{"formula": "LiTa3O8", "sg": "C2/c", "case": "lithium monovacancy (V_{Li}), in the growth that favours it most", "xc": "r2SCAN with HSE06 band edges", "remark": "further charges may be stable", "defect formation energy at mid-gap [eV]": 0.86}
{"formula": "NaBeAs (0001)", "sg": "P63/mmc", "case": "top layer a half layer of Na, then BeAs, from the bulk band edges", "xc": "hybrid DFT (HSE06)", "EA [eV]": 0.19}
{"formula": "Y3AlO6 (010)", "sg": "Cmc21", "case": "top layer 2 O, then O, from the bulk band edges", "xc": "DFT (r2SCAN)", "EA [eV]": 2.10}
{"formula": "Ca3AsCl3", "sg": "Pm-3m", "case": "As on Cl's site", "xc": "hybrid DFT (HSE06)", "trap level Et − Ev (1+/0) [eV]": 0.56, "trap depth Ec − Et (1+/0) [eV]": 2.16, "trap level Et − Ev (0/1-) [eV]": 0.82, "trap depth Ec − Et (0/1-) [eV]": 1.91, "trap level Et − Ev (1-/2-) [eV]": 2.12, "trap depth Ec − Et (1-/2-) [eV]": 0.61}
{"formula": "rock-salt titanium(IV) carbide", "case": "fluorine hopping between interstitial positions", "xc": "DFT (r2SCAN)", "E_mig for 3D diffusion [eV]": 4.70}
{"formula": "BiScO4", "sg": "Cmmm", "case": "hole self-trapping", "xc": "DFT (r2SCAN)", "self-trapping energy [eV]": 0.08, "trap level above the valence band edge [eV]": 0.73, "structural distortion energy ΔE_dist [eV]": 0.65}
{"formula": "stannous selenide (SnSe)", "sg": "Pnma", "xc": "r2SCAN+rVV10", "single-layer electron affinity [eV]": 3.27, "monolayer thickness t (top to bottom atomic plane) [Å]": 2.93, "interlayer distance in the bulk crystal [Å]": 5.76, "shortest interatomic distance between layers [Å]": 3.48}
{"formula": "TbFe3(BO3)4", "sg": "R32", "case": "(11-23) surface, ending in half a plane of O over half a plane of Fe, B, 2 O, 2 O (out of 3 O), half a plane of B, Fe, 2 O, 2 O, B (out of BO) and 2 Fe, from the bulk band edges", "xc": "r2SCAN+U", "remark": "4f levels left out", "EA [eV]": 4.54}
{"formula": "AgCuO2", "sg": "C2/m", "case": "carbon incorporated on the oxygen sublattice (C_{O}), in equilibrium with the phases into which the crystal would decompose", "xc": "r2SCAN with HSE06 band edges", "defect formation energy of the 0 charge state for EF at the valence band edge [eV]": 7.30}
{"formula": "pyrochlore La2Hf2O7", "sg": "Fd-3m", "case": "interstitial H, in the growth that favours it most", "xc": "r2SCAN with HSE06 band edges", "defect formation energy of the +1 charge state for EF at the valence band edge [eV]": -1.89, "defect formation energy of the -1 charge state for EF at the valence band edge [eV]": 5.10}
{"formula": "m-hafnium(IV) oxide", "case": "complex of barium incorporated on the hafnium sublattice and magnesium incorporated on the hafnium sublattice (Ba_{Hf}–Mg_{Hf})", "xc": "hybrid DFT (HSE06)", "remark": "the host may rearrange around Ba_Hf–Mg_Hf(-2)", "trap level Et − Ev (2-/4-) [eV]": 2.64, "trap depth Ec − Et (2-/4-) [eV]": 3.04}
{"formula": "garnet Y3Al5O12", "case": "sodium hopping between interstitial positions, singly positive", "xc": "DFT (r2SCAN)", "remark": "this method missed its lab check", "E_mig for diffusion along [1 -1 1] [eV]": 0.43}